DFT results

Calculations on the reaction Rh(CH2CHCHCH2)Cp(g) + 1/2 CH3OH(g) → Rh(s) + CH2CHCHCH2(g) + 1/2 HCHO(g) + 5/2 C2H2(g) + 1/2 H2(g) with ωB97M-V with measured sublimation enthalpies (remark: this method missed its lab check) yield a ΔH_298K for the reaction of 4.77 eV.

With ωB97M(2) with measured sublimation enthalpies, we obtain for the reaction RuH2(PF3)4(g) + 1/8 chd(g) → Ru(s) + 4 PF3(g) + 3/4 CH4(g) (chd: 1,3-cyclohexadiene) (remark: the same calculation in ωB97M-V missed its lab check) a ΔH_298K for the reaction of 1.81 eV.